SiO₂(101) (α-cristobalite, 4.9 single silanols/nm²), band of the C-O stretch of CO bonded to Ru (the lower in wavenumber of 2 such; one mode per cell) at the reacting site before the step O-Ru(C5H5)(CO)2* + H2O → O-Ru(OH)(CO)2* + CpH (earlier: RuCpEt(CO)2 binds at O-H and loses Et as C2H6), 1.6 nm² cell / r2SCAN+rVV10 (remark: not checked against measurements) / absolute IR intensity A per cell (E-field perpendicular to the surface): 64 km/mol